Computed values

| Crystal | Symmetry | Case | Functional | Remark | Result |
|---|---|---|---|---|---|
| CaHg3BrF | P4/nmm, tetragonal | - | r2SCAN meta-GGA | - | volume 25 Å³ per atom |
| Au2Hg | Immm | (121) surface | r2SCAN+rVV10 | - | surface energy 0.9 J/m² |
| HfTa4As5 | R3m, rhombohedral | - | r2SCAN+rVV10 | - | formation energy -0.7 eV per atom |
| Sc2Hf2InGaN2 | P3m1, trigonal | - | r2SCAN meta-GGA | - | volume 16 Å³ per atom |
| Li3Hf3Ta2Co5Ge5 | R3m, rhombohedral | - | r2SCAN+rVV10 | - | density 10.54 g/cm³; energy above competing phases 51 meV/atom; cohesive energy 5.29 eV/atom |
| Ru3O8 | Pmma, orthorhombic | - | r2SCAN meta-GGA | - | bulk modulus 190 GPa |
| Gd4Al4O11 | Pm, monoclinic | - | r2SCAN meta-GGA | without scattering by spins | lattice thermal conductivity along a at 300 K by the Boltzmann equation in r2SCAN 8.07 W/(m K); lattice thermal conductivity along b at 300 K by the Boltzmann equation in r2SCAN 7.00 W/(m K); lattice thermal conductivity along c at 300 K by the Boltzmann equation in r2SCAN 6.60 W/(m K); mean lattice thermal conductivity with one isotope of each element at 300 K by the Boltzmann equation in r2SCAN 7.26 W/(m K); lattice thermal conductivity in its best direction at 300 K by the Boltzmann equation in r2SCAN 8.09 W/(m K) |
| LuSbTe3 | R-3m, rhombohedral | (0001) slab | r2SCAN+rVV10 | - | surface energy 0.1 J/m² |